Calculations on RbOH·H2O (space group #36) with hybrid DFT (HSE06) yield a calculated band gap of 6.14 eV.
With DFT (r2SCAN), we obtain for Sr2AuSn (space group #123) a colour CIELAB (L*) of 75, a colour CIELAB (a*) of 11, a colour CIELAB (b*) of 9 and a colour CIELAB (C*) of 14.
With hybrid DFT (HSE06), we obtain for Rb2VIBr5 (space group #44) a calculated least direct gap of 1.25 eV.
With r2SCAN shifted to the HSE06 gap, we obtain for K3Na2InO4 (space group P21/c) an onset of direct absorption at 1 per μm of 3.63 eV, a calculated onset above band gap of 0.07 eV, an onset of direct absorption at 10 per μm of 4.14 eV, a direct absorption at 589 nm of 0.00 per μm and an efficiency of an ideal solar cell 0.5 μm thick by direct absorption of 0.8 %.
Calculations on CsMgMnBr5 (space group #15) with r2SCAN+U+rVV10 shifted to the HSE06 gap yield a refractive index at long wavelengths of 1.77, an electronic permittivity of 3.15, a refractive index at 589 nm of 1.81, a birefringence at long wavelengths of 0.031, a birefringence at 589 nm of 0.035 and a Abbe number of 32.
With DFT (r2SCAN), we obtain for SrPd2Ge (space group Pnma) an electrons per atom (filled shells, Pd 4d) of 9.4, a band centre from the Fermi level (filled shells, Pd 4d) of -2.95 eV, an electrons per atom (filled shells, Ge 4s) of 1.5, a band centre from the Fermi level (filled shells, Ge 4s) of -8.82 eV, an electrons per atom (filled shells, Ge 4p) of 3.2 and a band centre from the Fermi level (filled shells, Ge 4p) of -2.89 eV.
With r2SCAN shifted to the HSE06 gap, we obtain for cristobalite-type phosphoryl nitride (space group #24) a refractive index at 589 nm (along a) of 1.71, a refractive index at 589 nm (along b) of 1.81 and a refractive index at 589 nm (along c) of 1.72.
With DFT (r2SCAN), we obtain for KNaAl2Si2 (space group #99) a nearest neighbours (Al–Si) of 2.56 Å, a nearest neighbours (Na–Si) of 3.11 Å and a nearest neighbours (K–Si) of 3.31 Å.
Calculations on CrThS3 (space group #62) with hybrid DFT (HSE06) yield a calculated least direct gap of 2.17 eV and a calculated band gap with spin-orbit coupling of 2.00 eV.
With r2SCAN+rVV10, we obtain for HSCl7 (space group P-1) a formation energy of -0.36 eV per atom.
With DFT (r2SCAN), we obtain for MgPdAgAl (space group F-43m) a colour CIELAB (L*) of 77, a colour CIELAB (a*) of 32, a colour CIELAB (b*) of 16 and a colour CIELAB (C*) of 36.
With DFT (r2SCAN), we obtain for YPt2Sn (space group #194) a states at the Fermi level of 0.44 per eV per atom.